| crystal | space group | functional | energy of mixing from Si and Ge in the Ia-3 structure [meV/atom] |
|---|---|---|---|
| Ge1 Si1 | Iba2 | Tersoff (force field) | 8.933 |